compound; symmetry; case; functional; lowest Γ-point phonon frequency excluding acoustic modes (imaginary reported as negative) [cm⁻¹]; mean high-frequency relative permittivity; directionally averaged long-wavelength refractive index; birefringence n_∥ − n_⊥ relative to the optic axis
LaY2LuO6 (lanthanum yttrium lutetium oxide); P3m1, trigonal; biaxial ε_∥ = -1%, (0001) plane; DFT-PBEsol; 67.21; 4.661; 2.159; -0.041